crystal; space group; case; method; remark; result
2H-molybdenum disulfide; P6₃/mmc; nearest-neighbor O_S–P_S pair, 2H polytype, at the measured lattice, charge -1, atom: O with 3 Mo at 2.06 Å, part of the defect; HSE06 ΔSCF on r2SCAN geometries; such values missed their lab check; core-level O 1s binding-energy shift (relative to O on S's site at charge 0) -0.50 eV
amorphous In-Ga-Zn-O (In:Ga:Zn = 3:1:2); -; "O atom (neighbours Zn at 2.03 Å (which has 4 O), In at 2.12 Å (6 O), In at 2.14 Å (5 O), Zn at 2.23 Å (4 O); 3.64 Å from the defect) at an O vacancy holding two H (charge 0; as two H on metals; the missing O was bonded to 2 In, 1 Ga and 1 Zn; nearest metals In at 2.1 Å, In at 2.1 Å, Ga at 2.3 Å, Zn at 2.8 Å and Ga at 3.3 Å)"; r2SCAN ΔSCF; "not checked against measurements; a learned potential made the glass; includes a lasting rearrangement of the glass"; core-level O 1s binding-energy shift (relative to its element's mean in the defect-free film) -0.28 eV
a-Al₂O₃/a-InGaZn₄O₇ stack; -; "O atom (bonded to 2 Al at 1.81 to 1.92 Å and 2 Zn at 1.99 to 2.08 Å; 3.0 Å from the defect's centre; 0.2 Å into the amorphous Al2O3 from the interface) at C on O's site with added H (charge -1; 1.6 Å into the amorphous InGaZn4O7 from the interface) in a stack"; HSE06 ΔSCF; "atoms' shifts narrowly missed their lab check; one small model of the interface; a lower structure may be missing"; core-level O 1s binding-energy shift (relative to the same atom without the defect) -0.31 eV
layer of (100)-oriented o-Hf₀.₅Zr₀.₅O₂ with an amorphous SiO₂ underlayer; -; "O atom (bonded to 2 Zr at 2.03 to 2.09 Å and 1 Hf at 2.23 Å; 2.2 Å from the defect's centre; 2.8 Å into the orthorhombic Hf0.5Zr0.5O2 from the interface) at an O vacancy (charge +2; 1.8 Å into the orthorhombic Hf0.5Zr0.5O2 from the interface) in a stack"; HSE06 ΔSCF; "atoms' shifts narrowly missed their lab check; one small model of the interface; the alloy is an ordered stand-in"; core-level O 1s binding-energy shift (relative to the same atom without the defect) 0.97 eV
amorphous HfO2 and amorphous SiO2 between TiN(001) electrodes with 1.7 more O per nm²; -; "O atom (bonded to 2 Si at 1.60 to 1.63 Å with an angle of 148°; 4.4 Å into the amorphous SiO2 from the electrode's outer plane) in a stack"; LAK ΔSCF on r2SCAN geometries; "atoms' shifts narrowly missed their lab check; one small model of the interface; the shift's zero is unsure by a few tenths of an eV; includes this model's interface dipole"; core-level O 1s binding-energy shift (relative to the mean line 3 to 5.5 Å from the metal in the amorphous HfO2) 1.89 eV
SiO2 on the polar faces of 4H-SiC (model 4); -; "O atom (bonded to 1 H at 1.01 Å and 2 Si at 1.76 to 1.77 Å; 3.2 Å from the defect's centre; 0.9 Å into the amorphous SiO2 from the interface at the Si face (0001) of 4H-SiC) at a regular C-C bond (charge +2; 1.2 Å into the 4H-SiC from the interface at the Si face (0001) of 4H-SiC) in a stack"; PBEsol ΔSCF on HSE06 geometries; "atoms' shifts narrowly missed their lab check; one small model of the interface; a bond of the stack has broken"; "core-level O 1s binding-energy shift (relative to the same atom without the defect) 3.23 eV; initial-state part of the O 1s shift (relative to the same atom without the defect) 3.14 eV; final-state (screening) part of the O 1s shift (relative to the same atom without the defect) 0.09 eV"
amorphous In-Ga-Zn-O (In:Ga:Zn = 1:1:4); -; "O atom (of a hydroxyl; neighbours Zn at 1.98 Å (which has 4 O), In at 2.06 Å (5 O); H at 0.985 Å; 0.99 Å from the defect) at interstitial H (charge +1; as a hydroxyl; nearest metals Zn at 2.3 Å, Ga at 2.5 Å, Zn at 2.5 Å, In at 2.6 Å and Zn at 2.9 Å)"; r2SCAN ΔSCF; "a learned potential made the glass; includes a lasting rearrangement of the glass; without the cell's charged background, about 0.2 eV higher per unit of positive charge"; core-level O 1s binding-energy shift (relative to its element's mean in the defect-free film) 1.03 eV
amorphous Al2O3 on β-Ga2O3(-201); -; "O atom (bonded to 3 Al at 1.76 to 2.08 Å; 4.8 Å from the defect's centre; 3.5 Å into the amorphous Al2O3 from the interface) at an O vacancy (charge 0; 5.4 Å into the amorphous Al2O3 from the interface) in a stack"; r2SCAN ΔSCF on HSE06 geometries; "atoms' shifts narrowly missed their lab check; one small model of the interface; the glass has partly ordered; includes this model's interface dipole"; core-level O 1s binding-energy shift (relative to the mean line inside the β-Ga2O3 without the defect) -0.15 eV
Ru(0001), with a quarter layer of O in hcp hollows (2×2); -; "O atom (bonded to C, and to Ru of the surface; one of 3 alike) of intact adsorbed tricarbonyl(2,3-dimethylbutadiene)ruthenium, coverage 0.99 per nm²"; RPBE ΔSCF on r2SCAN+rVV10 geometries; "not checked against measurements; at best metastable, as a reacted form is lower"; core-level O 1s binding-energy shift (relative to O bonded to C in gaseous Ru(dmbd)(CO)3, after adding the adsorbate-free surface's work function) -2.85 eV
IGZO (InGaZnO₄); P2/m; point defect Hf_Ga, Ga and Zn ordered in rows, charge +1, atom: O with 1 Ga at 1.90 Å, 2 Zn at 2.04 Å and 1 Hf at 2.18 Å, 2.2 Å from the defect; r2SCAN ΔSCF; such values missed their lab check; "core-level O 1s binding-energy shift (relative to the same site in the perfect crystal) 0.79 eV; core-level O 1s binding-energy shift (relative to the mean over O's sites in the perfect crystal) 0.87 eV; initial-state part of the O 1s shift (relative to the same site in the perfect crystal) 0.75 eV; final-state (screening) part of the O 1s shift (relative to the same site in the perfect crystal) 0.04 eV"
amorphous In-Ga-Zn-O (In:Ga:Zn = 4:1:1); -; "O atom (neighbours Zn at 2.02 Å (which has 4 O), In at 2.13 Å (5 O), In at 2.23 Å (5 O), In at 2.26 Å (5 O); 2.54 Å from the defect) at interstitial H (charge -1; as H on metal; nearest metals In at 1.8 Å, In at 2.0 Å, In at 2.9 Å, In at 3.0 Å and Ga at 3.0 Å)"; HSE06 ΔSCF on r2SCAN geometries; "not checked against measurements; a learned potential made the glass; usually not the lowest form at this charge; without the cell's charged background, about 0.2 eV higher per unit of positive charge"; core-level O 1s binding-energy shift (relative to its element's mean in the defect-free film) -0.65 eV
amorphous In-Ga-Zn-O (In:Ga:Zn = 1:2:1); -; O atom (of those within 4 Å) whose 1s level changes most at interstitial H (charge -1); HSE06 ΔSCF on r2SCAN geometries; "not checked against measurements; a learned potential made the glass; without the cell's charged background, about 0.2 eV higher per unit of positive charge; most sites include a lasting rearrangement of the glass; most sites probably have a lower form"; "core-level O 1s binding-energy shift (relative to its element's mean in the defect-free film, mean over 15 sites) -0.37 eV; core-level O 1s binding-energy shift (relative to its element's mean in the defect-free film, lowest of 15 sites) -0.89 eV; core-level O 1s binding-energy shift (relative to its element's mean in the defect-free film, highest of 15 sites) 0.32 eV"
amorphous In-Ga-Zn oxide (In:Ga:Zn = 2:1:1); -; "O atom (of a hydroxyl; neighbours Ga at 1.89 Å (which has 4 O), Zn at 2.17 Å (5 O), In at 2.19 Å (5 O); H at 1.012 Å; 1.01 Å from the defect) at interstitial H (charge +1; as a hydroxyl; nearest metals Ga at 2.5 Å, In at 2.6 Å, In at 2.6 Å, Zn at 2.8 Å and In at 2.9 Å)"; HSE06 ΔSCF on r2SCAN geometries; "a learned potential made the glass; without the cell's charged background, about 0.2 eV higher per unit of positive charge"; core-level O 1s binding-energy shift (relative to its element's mean in the defect-free film) 1.57 eV
HfO2/SiO2 on Si(001) (model 2); -; "O atom (bonded to 2 Si at 1.62 to 1.64 Å with an angle of 142°; 0.2 Å into the amorphous HfO2 from the SiO2/HfO2 interface nearest the channel's lower face) in a stack"; HSE06 ΔSCF; "atoms' shifts narrowly missed their lab check; one small model of the interface; includes this model's interface dipole"; core-level O 1s binding-energy shift (relative to the mean line inside the amorphous SiO2 on the channel's upper face) -0.40 eV
amorphous In-Zn oxide (In:Zn = 1:1); -; "O atom (of a hydroxyl; neighbours Zn at 2.06 Å (which has 4 O), In at 2.28 Å (6 O), In at 2.29 Å (6 O); H at 0.972 Å; 0.97 Å from the defect) at interstitial H (charge +1; as a hydroxyl; nearest metals Zn at 2.5 Å, In at 2.6 Å, In at 2.6 Å, Zn at 2.6 Å and Zn at 2.9 Å)"; r2SCAN ΔSCF; "a learned potential made the glass; includes a lasting rearrangement of the glass; without the cell's charged background, about 0.2 eV higher per unit of positive charge"; core-level O 1s binding-energy shift (relative to its element's mean in the defect-free film) 1.71 eV
clean hexagonal La₂O₃(0001); -; "surface O atom (bonded to 3 La, and to Hf of the adsorbate; 0.5 Å above the adsorbate-free surface's top heavy atom) beside the adsorbed product of the step Hf(NMe2)4 → Hf(NMe2)3* + NMe2*, areal coverage of 0.83 per square nanometer"; HSE06 ΔSCF on r2SCAN+rVV10 geometries; "its lab check passed, but had no case like this; the substrate's O line converged slowly; the product may have lower forms; a little less sure, as it converged slowly"; core-level O 1s binding-energy shift (relative to the substrate's own line) 0.28 eV
indium zinc oxide (amorphous, 1 In per 3 Zn); -; O atom (neighbours Zn at 1.97 Å (which has 4 O), Zn at 1.99 Å (4 O), Zn at 1.99 Å (4 O), In at 2.16 Å (5 O)), non-defective cell, melt-quench realization 1; LAK ΔSCF on r2SCAN geometries; "not checked against measurements; a learned potential made the glass"; core-level O 1s binding-energy shift (relative to its element's mean in the defect-free film) 0.50 eV
Al2O3 on In-terminated InP(001); -; "O atom (bonded to 1 Al at 1.82 Å and 2 In at 2.11 to 2.17 Å; 0.8 Å into the amorphous Al2O3 from the interface) in a stack"; r2SCAN ΔSCF on HSE06 geometries; "atoms' shifts narrowly missed their lab check; one small model of the interface"; core-level O 1s binding-energy shift (relative to the mean line inside the amorphous Al2O3) -0.48 eV
monoclinic HfO2(001) on amorphous SiO2; -; "O atom (bonded to 1 Si at 1.71 Å and 2 Hf at 2.07 to 2.16 Å; 3.0 Å from the defect's centre; 0.2 Å into the monoclinic HfO2 from the interface) at interstitial H (charge +1; 2.2 Å into the amorphous SiO2 from the interface) in a stack"; PBEsol ΔSCF on HSE06 geometries; "atoms' shifts narrowly missed their lab check; one small model of the interface; includes a wider rearrangement of the stack"; "core-level O 1s binding-energy shift (relative to the same atom without the defect) 1.95 eV; initial-state part of the O 1s shift (relative to the same atom without the defect) 1.52 eV; final-state (screening) part of the O 1s shift (relative to the same atom without the defect) 0.43 eV"
pristine Rh(111); -; "O atom (in C4MoO4; bonded to C; O-C 1.14 Å; one of 2 alike) of reacted Mo(CO)6 (split into C4MoO4 (on Rh) and 2 × CO (on Rh)), areal coverage of 1.01 per square nanometer"; PBEsol ΔSCF on r2SCAN+rVV10 geometries; "not checked against measurements; other products may be lower; a charge-transfer final state, so the main line may lie higher"; core-level O 1s binding-energy shift (relative to O bonded to C in gaseous hexacarbonylmolybdenum, after adding the adsorbate-free surface's work function) -2.88 eV
amorphous In-Ga-Zn oxide (In:Ga:Zn = 2:1:2); -; "O atom (neighbours Ga at 1.82 Å (which has 4 O), Ga at 1.85 Å (5 O), Zn at 2.10 Å (5 O); 3.34 Å from the defect) at an O vacancy holding one H (charge +1; as H on metal; the missing O was bonded to 2 In and 2 Zn; nearest metals In at 2.1 Å, In at 2.3 Å, Zn at 2.5 Å, Zn at 3.1 Å and In at 3.7 Å)"; HSE06 ΔSCF on r2SCAN geometries; "not checked against measurements; a learned potential made the glass; without the cell's charged background, about 0.2 eV higher per unit of positive charge"; core-level O 1s binding-energy shift (relative to its element's mean in the defect-free film) -0.18 eV
p(2×1)-O/Mo(110) (0.5 ML, threefold hollow); -; "O atom (in C2H5O; bonded to C, and to 3 Mo of the surface) of reacted SiMe3(OEt) (split into C3H9Si (on O) and C2H5O (on Mo)), areal coverage of 0.89 per square nanometer"; PBEsol ΔSCF on r2SCAN+rVV10 geometries; "not checked against measurements; other products may be lower"; core-level O 1s binding-energy shift (relative to O bonded to C and Si in gaseous SiMe3(OEt), after adding the adsorbate-free surface's work function) -0.12 eV
4H-SiC; P63mc; B on C's site next to interstitial O, 4H polytype, charge +1, on the C site with 4 Si at 1.89 Å, atom: O with 1 B at 1.38 Å and 2 Si at 1.75 to 1.76 Å, part of the defect; HSE06 ΔSCF on r2SCAN geometries; such values missed their lab check; core-level O 1s binding-energy shift (relative to O on C's site at charge +2) -0.65 eV
nitrided SiO2 on Si0.75Ge0.25(110) strained to Si; -; "O atom (bonded to 2 Si at 1.62 Å with an angle of 153°; 5.3 Å into the amorphous SiO2 from the interface) in a stack"; PBEsol ΔSCF on HSE06 geometries; "atoms' shifts narrowly missed their lab check; one small model of the interface"; "core-level O 1s binding-energy shift (relative to the mean line inside the amorphous SiO2) 0.01 eV; initial-state part of the O 1s shift (relative to the mean line inside the amorphous SiO2) 0.12 eV; final-state (screening) part of the O 1s shift (relative to the mean line inside the amorphous SiO2) -0.11 eV"
adsorbate-free (100) surface of Si₀.₅Ge₀.₅ with p(2×2)-ordered tilted dimers; -; O atom (bonded to H and C) of intact adsorbed acetic acid, areal coverage of 0.82 per square nanometer; r2SCAN ΔSCF on r2SCAN+rVV10 geometries; "not checked against measurements; one random arrangement of the alloy; less sure, as electrons probably drifted into a level that the hole pulls down"; "core-level O 1s binding-energy shift (relative to O bonded to H and C in gaseous AcOH) -1.15 eV; final-state (screening) part of the O 1s shift (relative to O bonded to H and C in gaseous AcOH) -3.03 eV"
amorphous In-Ga-Zn-O (In:Ga:Zn = 1:1:2); -; "O atom (neighbours Zn at 1.94 Å (which has 4 O), In at 2.13 Å (5 O), In at 2.27 Å (4 O), In at 2.38 Å (5 O); 3.78 Å from the defect) at an O vacancy (charge 0; the missing O was bonded to 2 In and 1 Ga; nearest metals In at 2.0 Å, In at 2.4 Å, Ga at 2.6 Å, Zn at 3.1 Å and In at 3.8 Å)"; HSE06 ΔSCF on r2SCAN geometries; "not checked against measurements; a learned potential made the glass"; core-level O 1s binding-energy shift (relative to its element's mean in the defect-free film) -0.08 eV
MIM structure with a monoclinic HfO₂(010) dielectric, TiN(001) electrodes and 3.7 × 10¹⁴ cm⁻² of excess O; -; "O atom (bonded to 1 Ti at 1.82 Å and 1 Hf at 1.95 Å with an angle of 119°; 1.9 Å into the monoclinic HfO2(010) from the electrode's outer plane) in a stack"; LAK ΔSCF on r2SCAN geometries; "atoms' shifts narrowly missed their lab check; one small model of the interface; the shift's zero is unsure by a few tenths of an eV"; core-level O 1s binding-energy shift (relative to the mean line 3 to 5.5 Å from the metal in the monoclinic HfO2(010)) -0.89 eV
amorphous SiO2 on amorphous InGaZnO4; -; "O atom (bonded to 1 H at 0.97 Å, 1 Zn at 2.21 Å and 2 In at 2.25 to 2.27 Å; bonded to the added H; 1.8 Å into the amorphous InGaZnO4 from the interface) at an O vacancy with added H (charge +2; spin moment 1 μB; 1.4 Å into the amorphous InGaZnO4 from the interface) in a stack"; HSE06 ΔSCF; "atoms' shifts narrowly missed their lab check; one small model of the interface; the mean of any spin-split line; includes a wider rearrangement of the stack; atoms move off their sites; the passivant doesn't stay bonded at the defect"; core-level O 1s binding-energy shift (relative to the mean line inside the amorphous InGaZnO4 without the defect) 2.27 eV
zinc oxide (ZnO); -; point defect Ag_Zn, charge -1, atom: O with 3 Zn at 1.91 to 1.92 Å and 1 Ag at 2.30 Å, 2.3 Å from the defect; PBEsol ΔSCF on r2SCAN geometries; such values missed their lab check; core-level O 1s binding-energy shift (relative to the perfect crystal) -1.00 eV
a-ZrO₂/a-Al₂O₃ stack; -; "O atom (bonded to 3 Al at 1.77 to 1.85 Å; 2.4 Å from the defect's centre; 3.7 Å into the amorphous Al2O3 from the interface) at an O vacancy (charge 0; 3.1 Å into the amorphous Al2O3 from the interface) in a stack"; r2SCAN ΔSCF on HSE06 geometries; "atoms' shifts narrowly missed their lab check; one small model of the interface; includes a wider rearrangement of the stack; includes this model's interface dipole"; core-level O 1s binding-energy shift (relative to the mean line inside the amorphous ZrO2 without the defect) 1.08 eV
cubic yttrium oxide; -; nearest-neighbor V_O–V_Y pair, charge -1, on the Y site with 6 O at 2.25 to 2.33 Å, atom: O with 3 Y at 2.12 to 2.21 Å, 2.6 Å from the defect; HSE06 ΔSCF on r2SCAN geometries; such values missed their lab check; core-level O 1s binding-energy shift (relative to the perfect crystal) -1.15 eV
amorphous In-Ga-Zn-O (In:Ga:Zn = 10:1:1); -; "O atom (neighbours Ga at 1.85 Å (which has 4 O), In at 2.09 Å (4 O), In at 2.11 Å (3 O); 3.23 Å from the defect) at an O vacancy holding one H (charge -1; as H on metal; the missing O was bonded to 3 In; nearest metals In at 2.1 Å, In at 2.1 Å, In at 3.1 Å, In at 3.6 Å and Ga at 3.7 Å)"; HSE06 ΔSCF on r2SCAN geometries; "not checked against measurements; a learned potential made the glass; it may ionize in a larger cell; metals trap two of the electrons, and in HSE06 such forms are almost never as stable as charge +1; includes a lasting rearrangement of the glass; without the cell's charged background, about 0.2 eV higher per unit of positive charge"; core-level O 1s binding-energy shift (relative to its element's mean in the defect-free film) 0.15 eV